Computed values

Calculations on the (100) surface of RhPt2B (Pmmn) (8.3 Å film) with SG4 (remark: doubtful: the cells may differ in a second way, such as a distortion that only some of them made, so their differences needn't come from the stated change) yield a workfunction of 5.15 eV.
Calculations on a (10-10) film of Hf6ZnSn2 (about 13 Å thick (on the ordered crystal's own axes)) with DFT (r2SCAN) yield a workfunction of 4.10 eV.
With DFT (r2SCAN), we obtain for a tetragonal ScTi2Co3(101) slab (P4/mmm) (11.3 Å film) (remark: doubtful) a workfunction of 3.54 eV.
Calculations on a (11-20) film of PtPd2Te6 (about 10 Å thick ({10-10} on the underlying hexagonal axes), with Se for the outermost Te) with DFT (PBEsol) yield a workfunction of 5.30 eV.
With hybrid DFT (HSE06), we obtain for a hexagonal Nb4B2SnS(11-20) slab (P-6m2) (8.2 Å film) a workfunction of 3.95 eV.
With DFT (PBEsol), we obtain for a hexagonal BaGa3(10-11) slab (P63/mmc) (10.9 Å film) a workfunction of 3.57 eV.
Calculations on a trigonal Ru2CoNi3(11-20) slab (P3m1) (3.9 Å film) with PBEsol+SOC yield a workfunction of 4.52 eV.
With DFT (r2SCAN), we obtain for a (100) film of Sr2NiO3Cl (about 8 Å thick, with Co for the outermost Ni) a workfunction of 4.43 eV.